Computed values

LAK run on O4 Sn3 Zn1 in Pmm2, isolated sheet, 1-layer (remark: doubtful: it includes the strain energy of another functional's geometry) finished: ΔE_f = -1.38 eV/atom
DFT-PBE run on As1 I1 Ir1 in P3m1, isolated sheet, 1-layer (remark: doubtful: it includes the strain energy of another functional's geometry) finished: ΔE_f = 0.02 eV/atom
revPBE run on Pt4 S3 Se3 Te2 in Pm (remark: doubtful: it includes the strain energy of another functional's geometry) finished: ΔE_f = -0.25 eV/atom
DFT-r2SCAN run on CuScSe2 in I-42d finished: ΔE_f = -1.15 eV/atom
AM05 run on N3 Sc2 Y1 in P-3m1 (remark: doubtful: it includes the strain energy of another functional's geometry) finished: ΔE_f = -2.08 eV/atom
DFT-PBEsol run on Ca1 Se2 Te2 Y2 in P2/m finished: ΔE_f = -1.70 eV/atom
DFT-PBE run on Co4 Fe1 in Immm finished: ΔE_f = 0.02 eV/atom
rev-vdW-DF2 run on Pt1 S4 Sn1 in C2/m, isolated sheet, 1-layer finished: ΔE_f = -0.44 eV/atom
PBE+D3(BJ) run on Cu2 S2 Se2 W1 in Cmm2, isolated sheet, 1-layer finished: ΔE_f = -0.23 eV/atom
SevenNet-l3i5 (machine-learned potential) run on full-Heusler TiFe2Sn finished: ΔE_f = -0.33 eV/atom
DFT-PBEsol run on Al3 Ga3 N8 Y2 in Pm finished: ΔE_f = -1.06 eV/atom
DFT-PBEsol run on Pb2Si3Ge5 in C2 finished: ΔE_f = 0.15 eV/atom